Within r²SCAN+rVV10 with HSE06 band edges, a TiAl(101) coating on CaO(001) is found to have an electron barrier of 1.46 eV. Within r²SCAN+rVV10, SrZn₂As₂(0001) [P3̄m1] with an Ir(111) [Fm3̄m] overlayer (remark: this method failed a lab check: work of separation) is found to have a work of separation of 2.21 J/m². LaSi2 on AlSb(110) was studied in r²SCAN with HSE06 band edges (remark: this method failed a lab check: a barrier's change between two contacts on one III–V crystal; this method failed a lab check: a barrier's change between two nitrides or other such compounds on Si or Ge), where its electron barrier equals 0.77 eV and its hole barrier equals 0.80 eV. SrO(100) [Fm3̄m] with a Mo₂GaC(0001) [P6₃/mmc] overlayer was studied in r²SCAN+rVV10, where its shortest distance across equals 2.34 Å and its interface dipole equals 3.31 eV. Within r²SCAN+rVV10 with HSE06 band edges, the Ti₅Si₄(001) [P4₁2₁2]/Cu₂MgSiSe₄(110) [Pmn2₁] contact (remark: this method failed a lab check: a barrier's change between two metals on one substrate) is found to have an electron barrier of 0.95 eV and a hole barrier of 1.17 eV. Within r²SCAN+rVV10 with HSE06 band edges, the PtSn(101̄0) [P6₃/mmc]/ZnS(100) [F4̄3m] contact (remark: this method failed a lab check: a barrier's change between two metals on one substrate) is found to have an electron barrier of 1.68 eV and a hole barrier of 1.73 eV. NbSe₂(0001) [P6₃/mmc] with a TmIn₃(111) [Pm3̄m] overlayer was studied in r²SCAN+rVV10, where its work of separation equals 1.04 J/m², its shortest distance across equals 2.84 Å and its contact potential equals -1.64 eV. Within HSE06, B in place of Si at the interface of TiSi(101) on Si(001) (1.69×10¹⁴ per cm²) (remark: a lone dopant may differ; an idealized interface; the same calculation in r2SCAN failed its lab check) is found to have an energy relative to the main interface site (in place of Si, in the interior of Si) of 0.85 eV, an energy relative to the main interface site (in place of Si, in the third atomic layer of Si) of 0.39 eV, an energy relative to the main interface site (in place of Si, in the first atomic layer of Si) of 0.00 eV and an energy relative to the main interface site (in place of Si, in the interior of TiSi) of 0.42 eV. Within r²SCAN+rVV10 with HSE06 band edges, the NiGe(001) [Pnma]/NiSi₃P₄(100) [I4̄2m] contact (remark: this method failed a lab check: a barrier's change between two metals on one substrate) is found to have an electron barrier of 0.61 eV and a hole barrier of 0.31 eV. Within r²SCAN+rVV10 with HSE06 band edges, Cmc21 Si2N2O(110) on Pnma GeSe(100) is found to have a valence offset (film less substrate) of -2.31 eV and a conduction offset (film less substrate) of 3.01 eV. Within r²SCAN+rVV10, YB₆(110) [Pm3̄m] with a Mo₅Si₃(110) [I4/mcm] overlayer is found to have a work of separation of 3.96 J/m², a shortest distance across of 2.00 Å and a contact potential of -0.82 eV. a bilayer with WS₂ on top of Sb₂Te₃ was studied in r²SCAN+rVV10, where its binding energy equals 15.75 meV/Å², its spacing equals 3.524 Å and its interface dipole equals 0.042 eV.